First-principles data

amorphous InGaZnO₄ quenched at 3 K/ps, metal with a share of the trapped electrons at interstitial H (charge -1; with two electrons trapped on metals) | DFT (r2SCAN) (remark: such values missed their lab check, which had only other elements; a learned potential made the glass; some sites may ionize in a larger cell; some sites aren't minima in HSE06; most sites include a lasting rearrangement of the glass; most sites are probably less stable than at charge +1) | ¹¹⁵In C_Q magnitude (mean of 28 In sites) 298 MHz | minimum magnitude of the ¹¹⁵In quadrupolar coupling constant C_Q over 28 In sites 111 MHz | max. absolute ¹¹⁵In QCC (C_Q, 28 In sites) 496 MHz | SD (1σ) of abs(C_Q) for ¹¹⁵In over 28 In sites 93 MHz | mean magnitude of the ¹¹⁵In quadrupolar coupling constant C_Q over the 6 sites coordinated by 3 O 308 MHz | mean magnitude of the ¹¹⁵In quadrupolar coupling constant C_Q over the 16 sites coordinated by 4 O 320 MHz
amorphous InGaZnO_x (In/Ga/Zn molar ratio 4/2/3), nearest metal to an H on metal at an O vacancy holding one H (charge -1; with two electrons trapped on metals) | DFT (r2SCAN) (remark: such values missed their lab check, which had only other elements; a learned potential made the glass; most sites may ionize in a larger cell; some sites include a lasting rearrangement of the glass; most sites are probably less stable than at charge +1) | ¹¹⁵In C_Q magnitude (mean of 5 In sites) 209 MHz | minimum magnitude of the ¹¹⁵In quadrupolar coupling constant C_Q over 5 In sites 153 MHz | max. absolute ¹¹⁵In QCC (C_Q, 5 In sites) 302 MHz | SD (1σ) of abs(C_Q) for ¹¹⁵In over 5 In sites 58 MHz